DFT results

At the ωB97X-D3(BJ) level, the transition state of the gas-phase oxidative addition Ir(hfac)(CO) + NH3 → IrH(hfac)(NH2)(CO) (singlet path; hfac: hexafluoroacetylacetonate) shows a N-H distance (breaking bond) of 1.55 Å, a bond order (Mayer) of the N–H bond undergoing cleavage of 0.33, a bond-forming Ir···N distance of 2.03 Å, a Mayer bond order of the developing iridium–nitrogen bond of 0.81, a bond-forming Ir···H distance of 1.59 Å and a Mayer bond order of the developing iridium–hydrogen bond of 0.72. According to CCSD(T)//ωB97X-D3(BJ), the gas-phase DEA reaction TeO2Br2 + e⁻ → TeOBr2⁻ + O (remark: not checked against measurements) has a minimum energy thermochemically required for the reaction at 0 K of -0.57 eV. According to r²SCAN, an In atom (bonded to 6 O; 3.82 Å from the defect) at an O vacancy holding one H (charge -1; as H on metal; the missing O was bonded to 2 In and 1 Ga; nearest metals In at 1.8 Å, Ga at 2.1 Å, In at 2.4 Å, In at 3.5 Å and Ga at 3.5 Å) in amorphous InGaZnO4 (cooled at 270 K/ps) (remark: not checked against measurements; a learned potential made the glass; it may ionize in a larger cell; metals trap two of the electrons, and in HSE06 such forms are almost never as stable as charge +1; without the cell's charged background, about 0.2 eV higher per unit of positive charge; with the core hole its sign may differ) has an initial-state contribution to the In 1s binding energy shift from the average over In atoms in the defect-free film of -0.28 eV and an initial-state In 1s core-level shift (CLS) from the same atom's binding energy in the pristine structure of -0.32 eV. At the rev-vdW-DF2 level, solid Zn(bipy)(acac)2 (molecular P212121 phase with a 4-formula-unit primitive cell) (remark: this method missed its lab check on differences between like compounds; this functional's sublimation energies depend on the pseudopotentials) shows a sublimation energy excluding zero-point and thermal contributions of 183.0 kJ mol⁻¹, an approximate solid-to-gas enthalpy change at 298 K (static energy change − 2RT) of 178.0 kJ mol⁻¹, a rigid-molecule static sublimation energy (in-crystal molecular geometry) of 197.7 kJ mol⁻¹ and an energy change upon gas-phase geometry optimization of a molecule extracted from the crystal of -14.7 kJ mol⁻¹. At the ωB97M-V/C-PCM//B3LYP-D4 level, HF-induced Si–Si bond scission in the silicon model cluster Si(SiH3)2F–SiH3 in the aqueous phase (3 extra explicit H2O, [etchant] = 1 M, associative pathway) (remark: this method missed its lab check; the vibrations don't confirm a saddle) shows a TS2 free energy referenced to the infinitely separated reactants (Si–Si bond rupture and H transfer, 25 °C) of 100.2 kJ mol⁻¹. According to PBEsol, HfSn2 (space group P6222, hexagonal) (crystal structure from r2SCAN) has a ⟨v_F⟩ of 6.77 ×10⁵ m/s. At the r²SCAN+rVV10 level, the reaction O-H* + HfCl4 → O-HfCl3* + HCl at a full inhibitor layer of trimethoxy(propyl)silane (bound by Si(nPr)(OMe)3 + H* → SiC5H13O2* + CH4O; 2.8 per nm²), less one molecule per cell, on amorphous SiO2 surface with an OH density of 4.1 nm⁻² (slab cell with a surface area of 1.45 nm²) (remark: an unconfirmed saddle; one patch of a glass that a learned potential made; the slab has a lower form) shows a r‡(H–Cl) for the reacting atoms of 1.43 Å, a r‡(Hf–O) for the reacting atoms of 2.03 Å, a r‡(O–H) for the reacting atoms of 1.35 Å and a r‡(Hf–Cl) for the reacting atoms of 2.83 Å. According to r²SCAN, P impurity at the Sigma 11 (113) symmetric tilt boundary about [1-10] in fcc Cu (substitutional at a Cu site 2.2 Å from the GB plane, one solute per 0.85 nm²) (remark: this method missed its lab check) has a ΔE_seg (bulk Cu substitutional reference, negative = exothermic segregation) of -0.04 eV.